formula	space group	case	theory	calculated band gap [eV]	lab value
antifluorite Mg2Ge	Fm-3m	at 1.5 GPa	HSE06@PBE	0.52	Mg2Ge (antifluorite, Fm-3m) at ambient pressure: band gap 0.54 eV (298 K)
monoclinic NbTaLiNaO₆	C2	-0.5% [001] uniaxial strain	HSE06@PBE	5.85	-
Li2TiWO6	R3	-	HSEsol	4.97	-
tetragonal Cd₆S₃Se₂Te	P4/mmm	6 GPa	WC	0.00	-
monoclinic In₂GaAl₂Sb₅ (indium gallium aluminum antimonide)	Cm	-	HSE06@PBE	0.72	-
triclinic ordered Hf₀.₇₅Zr₀.₂₅O₂	P1	under biaxial strain of +1.5% in the (001) plane	GW (G0W0@PBE)	5.58	-
rhombohedral AlF₃	-	-	GW (G0W0@PBEsol)	12.49	band gap 11.0 eV (approximate value)
hexagonal ZrSiC₂	P6₃mc	-	HSE06@PBE	1.61	-
Pb2LuNbO6	Fm-3m	-	PBE+rVV10L	2.38	-
NiAs-type PtSb	P63/mmc	-	SCAN	0.00	band gap 0 eV (B8_1, a metal, no gap)
trigonal Sn₃WS₃Se₅	P3m1	-	HSE03	0.00	-
NbW	Cmmm	-	rSCAN	0.00	-
tetragonal ordered SnSe₀.₅Te₀.₅	P4/mmm	under biaxial strain of +1.5% in the (100) plane	DFT-PBEsol	0.00	-
Ti2Nb3Mo3	Pmm2	+2.4% biaxial strain in the (010) plane, other dimensions held	DFT-PBE	0.00	-
trigonal ordered Sn₀.₁₂₅Si₀.₈₇₅C	P3m1	+1.5% [112̄0] uniaxial strain	DFT-PBE	0.51	-
α-quartz SiO2	P3221	-1.5% uniaxial strain along [1-100]	WC	5.83	unstrained SiO2 (quartz, P3121): band gap 9.0 eV (approximate)